Task: estimate the r2SCAN+U result for Pu4NpO10 (I4/m, #87).
Answer: magnetisation 1.12 T

Q: What does DFT (r2SCAN) give for Eu4MgTi3O12 (P-1)?
A: The magnetisation is 1.29 T and the spin polarisation at Fermi level is 100 %.

Q: What does r2SCAN+U give for PuAg2Cs3Cl9 (P-3m1, #164)?
A: The magnetisation is 0.10 T and the spin polarisation at Fermi level is 90 %.

Q: What does DFT (r2SCAN) give for Mn3RhPt4 (Cmmm)?
A: The magnetisation is 0.45 T and the spin polarisation at Fermi level is -15 %.

Task: estimate the r2SCAN+rVV10 result for InCuKCl6 (C2, #5).
Answer: magnetisation 0.048 T

Q: What does DFT (r2SCAN) give for MgTaCo4 (F-43m)?
A: The magnetisation is 0.78 T and the spin polarisation at Fermi level is -60 %.

Q: What does DFT (r2SCAN) give for PtIrCrV (Pmmm, #47)?
A: The magnetisation is 0.31 T and the spin polarisation at Fermi level is -38 %.

Q: What does DFT (r2SCAN) give for Ga2NiCo (Fm-3m, #225)?
A: The magnetisation is 0.33 T and the spin polarisation at Fermi level is 23 %.

Q: What does DFT (r2SCAN) give for SnPuCsF6 (P1, #1)?
A: The magnetisation is 0.32 T.

Q: What does DFT (r2SCAN) give for Sn2Al3CoZr3 (P-62m, #189)?
A: The magnetisation is 0.11 T and the spin polarisation at Fermi level is -15 %.

Task: estimate the DFT (r2SCAN) result for HgCu2K3F9 (P-3m1, #164).
Answer: magnetisation 0.11 T and spin polarisation at Fermi level -100 %

Task: estimate the DFT (r2SCAN) result for BiSnBa4 (I41/amd, #141).
Answer: magnetisation 0.038 T and spin polarisation at Fermi level 48 %

Task: estimate the r2SCAN+U+rVV10 result for NiLiCs2Cl6 (P-3m1, #164).
Answer: magnetisation 0.046 T and spin polarisation at Fermi level 100 %

Q: What does DFT (r2SCAN) give for PdNa3O4 (P2/c, #13)?
A: The magnetisation is 0.13 T and the spin polarisation at Fermi level is -100 %.

Q: What does DFT (r2SCAN) give for Y3VB7 (Cmcm)?
A: The magnetisation is 0.022 T and the spin polarisation at Fermi level is -9 %.

Task: estimate the r2SCAN+U result for Cr2FeSrO8 (C2/m, #12).
Answer: magnetisation 0.27 T

Q: What does DFT (r2SCAN) give for Y2EuS4 (Pnma, #62)?
A: The magnetisation is 0.48 T and the spin polarisation at Fermi level is 86 %.

Q: What does r2SCAN+rVV10 give for InMnBa2Se5 (Cmc21, #36)?
A: The magnetisation is 0.18 T and the spin polarisation at Fermi level is 100 %.

Task: estimate the r2SCAN+U result for V2PaThO8 (I-4, #82).
Answer: magnetisation 0.23 T

Q: What does DFT (r2SCAN) give for L12 Pd3Pt (Pm-3m)?
A: The magnetisation is 0.29 T and the spin polarisation at Fermi level is -42 %.

Task: estimate the r2SCAN+U result for NpIn2CsI6 (R3, #146).
Answer: magnetisation 0.091 T

Task: estimate the DFT (r2SCAN) result for Rh3NiV2 (Cmmm, #65).
Answer: magnetisation 0.19 T and spin polarisation at Fermi level 49 %

Q: What does DFT (r2SCAN) give for Pd2Ni5V (Pbam, #55)?
A: The magnetisation is 0.22 T and the spin polarisation at Fermi level is -62 %.

Task: estimate the DFT (r2SCAN) result for Ba3MgSn2O9 (P-3m1).
Answer: magnetisation 0.11 T and spin polarisation at Fermi level -100 %

Q: What does DFT (r2SCAN) give for PtFe2Nb (P4/mmm, #123)?
A: The magnetisation is 0.61 T and the spin polarisation at Fermi level is -91 %.

Task: estimate the DFT (r2SCAN) result for MnCo4Ni4 (I4/mmm).
Answer: magnetisation 1.61 T and spin polarisation at Fermi level -67 %

Task: estimate the DFT (r2SCAN) result for Ga4Co5Y2 (Fmmm, #69).
Answer: magnetisation 0.32 T and spin polarisation at Fermi level 33 %

Q: What does DFT (r2SCAN) give for In4Pd2CeNa (Amm2, #38)?
A: The magnetisation is 0.072 T and the spin polarisation at Fermi level is 10 %.

Q: What does DFT (r2SCAN) give for PdNi9Ti2 (P4/mmm, #123)?
A: The magnetisation is 0.17 T and the spin polarisation at Fermi level is -63 %.

Q: What does DFT (r2SCAN) give for Pt8Pd3Rh (P1, #1)?
A: The magnetisation is 0.31 T and the spin polarisation at Fermi level is -12 %.

Task: estimate the r2SCAN+rVV10 result for LiYPaS4 (Imma).
Answer: magnetisation 0.066 T

Q: What does DFT (r2SCAN) give for Pd2CoFe (P4/mmm, #123)?
A: The magnetisation is 1.29 T and the spin polarisation at Fermi level is -42 %.